{"formula": "MgZr3Pt2PdIn2", "sg": "Amm2", "case": "(010) surface, 13.1 Å film", "xc": "SevenNet-0 (machine-learned potential)", "surface energy [J/m²]": 1.24}
{"formula": "Sc2SbS", "sg": "R-3m", "case": "tellurium atom occupying a sulfur lattice site, 1 out of 7", "xc": "r2SCAN-L", "density of states within about 0.4 eV of the Fermi level [states/eV per atom]": 0.468}
{"formula": "Ta3Al2", "sg": "P4/mbm", "case": "(100) surface, 10.4 Å film", "xc": "WC", "remark": "doubtful: it includes the strain energy of another functional's geometry", "surface energy [J/m²]": 2.84}
{"formula": "CsNiBr3", "sg": "P63/mmc", "case": "neutral Br vacancy, 30-atom cell, from the pure elements", "xc": "PET-OMat-S (machine-learned potential)", "formation energy [eV]": 1.45}
{"formula": "KLiMgO2", "sg": "C2/m", "xc": "HSE06", "shortest distance between two atoms [Å]": 1.916}
{"formula": "Pt8Au", "sg": "I4/mmm", "case": "neutral O interstitial, 27-atom cell, Pt-rich", "xc": "MACE-MPA-0 (machine-learned potential)", "formation energy [eV]": 1.70}
{"formula": "cubic BaFeO3", "sg": "Pm-3m", "case": "Se substituting for O, 16.7% Se", "xc": "r2SCAN", "mean distance from the doped site to its 2 nearest neighbours [Å]": 2.506, "change in volume per atom [%]": 30.46}
{"formula": "CeC3O6H3", "sg": "R3m", "case": "neutral Li interstitial, 26-atom cell", "xc": "PBEsol", "largest shift of a host atom [Å]": 2.612}
{"formula": "Hg3ZnTe4", "sg": "R3m", "case": "(11-20) surface plane, 11.3 Å thick", "xc": "N12", "remark": "doubtful: it includes the strain energy of another functional's geometry", "surface energy [J/m²]": 0.08}
{"formula": "Pt3S2Se2Te2", "sg": "P3m1", "case": "neutral sulfur vacancy (site 1 of 2), supercell of 36 atoms", "xc": "r2SCAN", "density of states within about 0.4 eV of the Fermi level [states/eV per atom]": 0.320}
{"formula": "YPd9In2", "sg": "P4/mmm", "case": "silver atom occupying a palladium lattice site (site 4 of 4), 1 out of 18", "xc": "r2SCAN", "density of states within about 0.4 eV of the Fermi level [states/eV per atom]": 0.548}
{"formula": "Y2BiO2", "sg": "I4/mmm", "case": "Pd substituting for Bi, 1 in 5", "xc": "PBEsol", "density of states within about 0.4 eV of the Fermi level [states/eV per atom]": 0.133}
{"formula": "Ti5PdSb2", "sg": "I4/mcm", "xc": "r2SCAN+SOC", "density of states within about 0.4 eV of the Fermi level [states/eV per atom]": 1.119}
{"formula": "V2WSi6", "sg": "C222", "xc": "vdW-DF2", "density of states within about 0.4 eV of the Fermi level [states/eV per atom]": 0.411}
{"formula": "Sc3Cu", "sg": "Immm", "case": "(010) surface plane, 9.5 Å thick", "xc": "HISS", "remark": "doubtful: it includes the strain energy of another functional's geometry", "surface energy [J/m²]": 1.22}
{"formula": "K4InBrCl4", "sg": "Cm", "xc": "PET-OMAD-S (machine-learned potential)", "volume [Å³ per atom]": 31.4}
{"formula": "CaPtAl2", "sg": "R3m", "case": "(11-20) surface plane, 10.8 Å thick", "xc": "LDA+SOC", "remark": "doubtful", "density of states within about 0.2 eV of the Fermi level [states/eV per atom]": 0.448}
{"formula": "BaMgAsH", "sg": "P4/nmm", "case": "(100) surface plane, 11.0 Å thick", "xc": "r2SCAN", "electron affinity [eV]": 2.15}
{"formula": "RuI3", "sg": "P63/mcm", "case": "manganese atom occupying a ruthenium lattice site, 1 out of 6", "xc": "r2SCAN", "remark": "doubtful: it includes the strain energy of another functional's geometry", "substitution energy [eV]": -2.02}
{"formula": "Sc5S2", "sg": "C2/c", "case": "(001) surface plane, 12.4 Å thick", "xc": "PBEsol", "work function [eV]": 3.36}
{"formula": "AlB2-type YB2", "case": "selenium atom occupying a boron lattice site, 1 out of 36", "xc": "r2SCAN+SOC", "density of states within about 0.4 eV of the Fermi level [states/eV per atom]": 0.285}
{"formula": "RaSrBr4", "sg": "R-3m", "case": "bismuth atom occupying a strontium lattice site, 1 out of 4", "xc": "PBE0", "computed widest gap near the Fermi level [eV]": 2.437, "net spin moment of the cell [μB]": 1, "largest spin moment on one atom [μB]": 0.479}
{"formula": "BaPtBiO6", "sg": "P312", "case": "neutral H interstitial, 27-atom cell, from the pure elements", "xc": "optB86b-vdW", "remark": "doubtful: it includes the strain energy of another functional's geometry", "formation energy [eV]": -1.50}
{"formula": "K2In2I5Br", "sg": "P1", "xc": "r2SCAN", "hole mass (harmonic mean over directions) [m_e]": 0.760, "energy of mixing from KInI3 and KInBr3 in the R3 structure [meV/atom]": 3.484}
{"formula": "D88 Zr5Si3", "case": "silver atom occupying a zirconium lattice site (8-fold site), 1 out of 20", "xc": "r2SCAN+SOC", "density of states within about 0.4 eV of the Fermi level [states/eV per atom]": 0.520}
{"formula": "Sc4C2F", "sg": "R-3m", "case": "(11-20) surface plane, 6.6 Å thick", "xc": "r2SCAN", "surface energy [J/m²]": 1.75}
{"formula": "AlB2-type MoB2", "case": "zinc atom occupying a molybdenum lattice site, 1 out of 8", "xc": "LDA", "remark": "doubtful: it includes the strain energy of another functional's geometry", "substitution energy [eV]": 1.96}
{"formula": "Hf2Ti2SSe7", "sg": "P3m1", "xc": "r2SCAN", "remark": "doubtful: the average over energy may be far from the value at the Fermi level itself, and can even change the other way", "density of states within about 0.4 eV of the Fermi level [states/eV per atom]": 0.189}
{"formula": "cinnabar-type HgO", "case": "cobalt atom occupying a mercury lattice site, 1 out of 12", "xc": "rVV10", "remark": "doubtful: the moment doesn't fit the electron count, so bands are partly filled on this k-mesh", "net spin moment of the cell [μB]": 3.261, "largest spin moment on one atom [μB]": 2.449}
{"formula": "Y2Sc2GaN5", "sg": "R-3m", "case": "neutral yttrium vacancy, supercell of 30 atoms", "xc": "PBEsol", "remark": "doubtful: the moment doesn't fit the electron count, so bands are partly filled on this k-mesh", "computed widest gap near the Fermi level [eV]": 0.965, "computed gap between filled and empty levels [eV]": 0.000}
{"formula": "Sc2GeSe4", "sg": "R3m", "case": "neutral lithium in an interstitial position, supercell of 28 atoms", "xc": "rVV10", "density of states within about 0.4 eV of the Fermi level [states/eV per atom]": 0.225}
{"formula": "Rb2CrF5", "sg": "P4/mmm", "xc": "r2SCAN+rVV10", "largest spin moment on one atom [μB]": 2.517}